Simulation summary

1. one copper atom incorporated on the aluminum sublattice of NiAl at 2.1 Å below the Al/Ni-terminated (110) face: rev-vdW-DF2 Cu z-coordinate relative to the top atoms of the clean slab (positive towards vacuum) -2.19 Å, off-centre displacement of the copper atom 0.06 Å, Cu–Ni nearest-neighbour distance 2.45 Å, Cu–Al nearest-neighbour distance 2.79 Å, AIM atomic charge q_Cu -0.11 e, largest shift in a host atom's position 0.07 Å
2. single Cu_Si defect 6.1 Å beneath the Si-terminated CoSi₂(111) surface: rev-vdW-DF2 Cu z-coordinate relative to the top atoms of the clean slab (positive towards vacuum) -6.12 Å, off-centre displacement of the copper atom 0.02 Å, Cu–Co nearest-neighbour distance 2.35 Å, Cu–Si nearest-neighbour distance 2.66 Å, AIM atomic charge q_Cu 0.05 e, largest shift in a host atom's position 0.04 Å